Compound, Theory, ΔHf [eV/atom]
α′-NaV₂O₅, r2SCAN meta-GGA, -2.57